First-principles data

When a C atom (in a molecule with no bond to the surface; bonded to 3 H and C; one of 2 alike) of intact adsorbed acetone on (101)-oriented α-cristobalite SiO2 with a single-silanol surface concentration of 4.9 × 10¹⁴ cm⁻² (adsorbed at a surface density of 0.61 × 10¹⁴ per cm²) is calculated with PBEsol ΔSCF on r2SCAN+rVV10 geometries (remark: not checked against measurements), the core-level C 1s binding-energy shift (relative to C bonded to 3 H and C in gaseous acetone) is -0.01 eV.
We ran r2SCAN ΔSCF on r2SCAN+rVV10 geometries on a C atom (in C12H33HfN4; bonded to 2 H, N and C; C-N 1.48 Å, C-C 1.51 Å) of reacted Hf(NEtMe)4 (turned into C12H33HfN4 (with H from the slab, on O)) on Si(100)-(2×1), with one OH and one H on each dimer, and every OH on the same side of the row (coverage 0.42 per nm²) (remark: not checked against measurements; other products may be lower) and found that its XPS chemical shift of C 1s vs. C bonded to 2 H, N and C in Hf(NEtMe)4(g) is -0.19 eV, its initial-state part of the C 1s shift (relative to C bonded to 2 H, N and C in gaseous Hf(NEtMe)4) is 0.75 eV and its final-state (screening) part of the C 1s shift (relative to C bonded to 2 H, N and C in gaseous Hf(NEtMe)4) is -0.94 eV.
We ran PBEsol ΔSCF on r2SCAN+rVV10 geometries on a C atom (bonded to 3 H and C; one of 3 alike) of intact adsorbed tBuNH2 on Ru(0001) slab with an ordered (2×2) overlayer of O adatoms in threefold hcp positions (¼ monolayer) (adsorbed at a surface density of 0.99 × 10¹⁴ per cm²) (remark: not checked against measurements; the hole is probably overscreened in this small cell) and found that its core-level C 1s binding-energy shift (relative to C bonded to 3 H and C in gaseous tBuNH2, after adding the adsorbate-free surface's work function) is -0.56 eV.
When a C atom (bonded to 2 H, O and C; one of 4 alike) of intact adsorbed Si(OEt)4 on hydroxylated m-HfO2(-111) slab with 2.3 singly coordinated and 2.3 bridge-bonded OH groups per nm² of surface (adsorbed at a surface density of 0.76 × 10¹⁴ per cm²) is calculated with PBEsol ΔSCF on r2SCAN+rVV10 geometries (remark: not checked against measurements), the core-level C 1s binding-energy shift (relative to C bonded to 2 H, O and C in gaseous Si(OEt)4) is -0.68 eV.